DFT results

According to PBEsol+DMFT, the tetragonal V2MoO6(001) surface (#136) (8.2 Å film) has a largest long-lived d-shell local moment in the paramagnetic state of 0.505 μB, a max. instantaneous d moment of 1.667 μB and a quasiparticle mass enhancement 1/Z of 1.525. According to DFT-LDA, a neutral missing Ba atom (site 2 of 2) in tetragonal KBa4Bi3O (#140) (36-atom cell) (remark: doubtful: the moment doesn't fit the electron count, so bands are partly filled on this k-mesh) has a total spin magnetic moment of the cell of 0.934 μB and a maximum atom-resolved spin moment of 0.139 μB. At the HSE06 hybrid DFT level, a slab model of the (101) surface of NbPd (about 9 Å thick ({111} on the underlying cubic axes)) shows a calculated VBM–CBM gap of 0.0 eV. According to HSE06 hybrid DFT, Ba-site La in monoclinic BaAgAsTe3 (#11) (1 in 4) has a calculated largest energy gap near the Fermi level of 0.432 eV and a calculated HOMO-LUMO gap of 0.000 eV. At the r2SCAN meta-GGA level, a neutral Mg-on-Sc antisite in Mg2Sc6N (Fm-3m) (36-atom cell, from the pure elements) shows a formation enthalpy of 0.5 eV. At the r2SCAN meta-GGA level, Te-site Bi (site 1 of 2) in monoclinic SnPtS3Te (#8) (1 in 4) shows an electronic DOS in a window of about ±0.4 eV centered on the Fermi energy of 0.194 states/eV per atom. According to r2SCAN meta-GGA, a neutral Cu antisite on the Ta site in tetragonal TaCuGe2 (#129) (32-atom cell, from the pure elements) has a formation enthalpy of 2.2 eV. According to r2SCAN meta-GGA, the tetragonal ZrTaC2(100) surface (#129) (6.4 Å film) has an electron work function of 3.6 eV. At the DFT (PBEsol) level, CoPTe (Pca21) shows a calculated smallest direct gap of 0.520 eV. At the PBEsol+DMFT level, TaPd2Au (Fmmm) shows a largest long-lived d-shell local moment in the paramagnetic state of 0.000 μB, a max. instantaneous d moment of 0.769 μB and a quasiparticle mass enhancement 1/Z of 1.010. According to rev-vdW-DF2, an atomically thin sheet of rhombohedral Pt3PdSe8 (#166) (2 layers) has a conduction band minimum below the vacuum level of 5.0 eV. According to HSE06 hybrid DFT, Zn-site Al in tetragonal Rb2ZnGeSe4 (#121) (1 in 4) (remark: doubtful: it includes the strain energy of another functional's geometry) has a substitution energy E_sub of 0.6 eV.